Computed values

Compound & Case & Method & Remark & Result \\
\hline
a free-standing (-101) film of 4 cation layers cut from monoclinic (P21/c) ZrO2 & bare & HSE06 on r2SCAN+rVV10 geometries & not checked against measurements; the film left that phase as it relaxed, and what it became depends on the search; the k-mesh can miss a band edge & ionisation energy (mean of both faces) 7.30 eV; electron affinity (mean of both faces) 1.96 eV; calculated band gap (counting any surface states) 5.3 eV \\
isolated slab with 6 metal-atom layers built from bulk ferroelectric Pca21 HfO$_2$ in the (010) orientation & polar axis [001], HF-covered surfaces (1 HF/26 Å² each) & r2SCAN+rVV10 & the same calculation in HSE06 missed its lab check; sensitive to the arrangement of H; the k-mesh can miss a band edge & ionisation energy (from the bulk band edge, mean of both faces) 8.29 eV \\